DFT results

Within RPBE, interstitial B at the metastable form of the Σ5 (310)[001] symmetric tilt grain boundary in θ-CuAl2 (0.91 nm² per solute atom) (remark: not checked against measurements) is found to have a solute-induced change in the work of separation per solute atom in the Rice-Wang model, lowest-energy site on either fracture surface (negative = embrittling) of 0.14 eV.